DFT results

- tetragonal Au5 Ta1 (P4/mmm): HSE06 calculated Eg 0.00 eV
- (0001) rhombohedral Ta2 W5 surface (R-3m), 6.4 Å thick: HSE06 calculated Eg 0.00 eV